Simulation summary

1. NbAs (niobium arsenide) (I4_1md, no. 109), (110) face, 7.3 Å film: DFT (LDA) (remark: doubtful: it includes the strain energy of another functional's geometry) specific surface energy 2.30 J/m2
2. (001) cubic rubidium borohydride surface (F-43m, no. 216), 13.9 Å film: DFT-r2SCAN (remark: doubtful: it includes the strain energy of another functional's geometry) specific surface energy 0.12 J/m2